Computed values

Formula  Method  Remark  Thermodynamic energy threshold E_thr at 0 K [eV]
gas-phase dissociative electron attachment e⁻ + HfMeCl → HfCl + CH3⁻  ωB97M-V//ωB97X-D3(BJ)  not checked against measurements  3.02